Simulation summary

ordered Hf0.5Zr0.5O2 [#2], Si_O, ordered alloy, Wyckoff 2i, site environment 1 Hf + 2 Zr + 1 O, d_avg = 2.20 Å; DFT (r2SCAN) (remark: this charge state isn't settled); distance from the Si atom to its nearest neighbour, Hf (charge -4): 2.43 Å; displacement of the Si atom from the lattice site (charge -4): 1.33 Å